First-principles data

## tetragonal UMn4P2 (P42/mnm, no. 136), (001)-oriented surface, d_slab = 3.6 Å
MACE-MPA-0 (machine-learned potential) results
surface energy per unit area: 2.06 J m⁻²

## ZrMoN2 (Pnma), (010) surface, 7.6 Å film
DFT (PBEsol) results
surface energy per unit area: 2.52 J m⁻²

## HfTaN (P4/nmm), (100) surface, 6.5 Å film
HSE06 hybrid DFT results
remark: doubtful: it includes the strain energy of another functional's geometry
surface energy per unit area: 2.68 J m⁻²

## Pb2HgS2I2 (C2/m), (010) surface, 4.4 Å film
HSE06 hybrid DFT results
surface energy per unit area: 0.11 J m⁻²

## tetragonal Sc5PtIn4 (P4/mmm, no. 123), (110)-oriented surface, d_slab = 9.2 Å
r2SCAN meta-GGA results
surface energy per unit area: 1.03 J m⁻²

## tetragonal MgHfBi (P4/nmm, no. 129), (100)-oriented surface, d_slab = 10.8 Å
DFT-LDA results
remark: doubtful: it includes the strain energy of another functional's geometry
surface energy per unit area: 1.25 J m⁻²

## SrFe2P2 (I4/mmm), (101) surface, 10.7 Å film
DFT (PBEsol) results
surface energy per unit area: 1.74 J m⁻²

## tetragonal BaSr8Ca4 (I4/m, no. 87), (100)-oriented surface, d_slab = 7.4 Å
r2SCAN meta-GGA results
surface energy per unit area: 0.45 J m⁻²